At the DFT-r2SCAN level, SrNb(PO4)2 [C2/m] shows an energy above the convex hull of 33 meV/atom, a crystal binding energy relative to isolated atoms of 5.93 eV atom⁻¹ and a density ρ of 3.75 g/cm³.